compound; symmetry; system; theory; remark; result
Zr2GeSiO8; I-4; -1.2% uniaxial strain along [001]; PBEsol; -; mean transverse strain 0.297 %
Hg3S2Se; P3m1; -; PET-OMAD-S (machine-learned potential); -; "shear modulus (Hill average) 13.86 GPa; Young's modulus (Hill average) 38.34 GPa; elastic constant C11 78.47 GPa; elastic constant C12 44.72 GPa; elastic constant C13 39.30 GPa; elastic constant C33 85.94 GPa"
GeSiN2O; P21; +0.75% biaxial strain in the (100) plane; PBE; -; theoretical band gap 3.51 eV
CuLi2MoNaSe4; P-42m; -; PBE; not the ground state; largest spin moment on one atom 1.338 μB